α-quartz silicon dioxide (#154), Ag interstitial, net spin 1 μB at charge 0 and 0 μB at charge -1, in a metastable form at charge 0 by HSE06 (remark: one charge is never the lowest (negative U); such energies were too low in their lab check) => vertical emission energy for radiative electron capture at charge state 0 2.73 eV, vertical excitation energy from the defect level to the CBM, initial charge state -1 5.00 eV, vertical emission energy for radiative hole capture at charge state -1 2.82 eV, vertical optical transition energy for hole ionization at q = 0 5.09 eV